Simulation summary

ordered PbSnSe0.5S0.5Te (space group Pm) by HSE => calculated smallest direct gap 0.581 eV
LuSeCl (space group F-43m) by vdW-DF-C09 => calculated smallest direct gap 1.888 eV
AgF2H (space group P6_3/mmc) by HISS => calculated smallest direct gap 4.588 eV
Zn2MgN2 (space group P-3m1), biaxial ε∥ = -1%, (0001) plane by PBEsol+D3 => calculated smallest direct gap 0.544 eV
NaAgGa2S2Te2 (space group C2), on the lattice of NaAgAl2S2Te2 by DD-RSH-CAM => calculated smallest direct gap 2.610 eV
ZrLa2SrO6 (space group R-3) by LDA => calculated smallest direct gap 4.107 eV
Cs2RbAsF6 (space group Fm-3m), +1.6% uniaxial strain along [110] by mBEEF => calculated smallest direct gap 5.035 eV
ordered In0.8Ga0.2P0.2As0.8 (space group R3m) by HSE => calculated smallest direct gap 0.550 eV
ZrHf2SSe5 (space group P3m1), -1% uniaxial strain along [11-20] by HSE => calculated smallest direct gap 1.579 eV
Cd2Al2Se3Te2 (space group P-3m1), on the lattice of Mg2Al2Se3Te2 by DD-r²SCANH => calculated smallest direct gap 2.130 eV
In3GaAl2As6 (space group P3m1) by r²SCAN => calculated smallest direct gap 0.505 eV
ordered Sr0.5Ca0.5O (space group Pnma) by HSE => calculated smallest direct gap 4.577 eV
NbGaO4 (space group I-4) by HSE => calculated smallest direct gap 6.570 eV
ordered In0.2Al0.8As0.4Sb0.6 (space group Cm), [010] axis strained uniaxially by +2% by HSE => calculated smallest direct gap 1.607 eV, energy relative to the unstrained cell 2.963 meV/atom, uniaxial stress, positive in tension 1.709 GPa
Al2Ga3BN6 (space group P3m1) by HSE => calculated smallest direct gap 3.895 eV
SnBr2 (space group C2/m) by RS-DDH+SOC => calculated smallest direct gap 2.897 eV; vs measured: SnBr2 (Pnma): band gap = 3.4 eV